Computed values

Task: estimate the r2SCAN+rVV10 result for Sc<sub>2</sub>HfSe<sub>6</sub> (No. 162).
Answer: variation of reflectance R with polarisation at 555 nm 2 points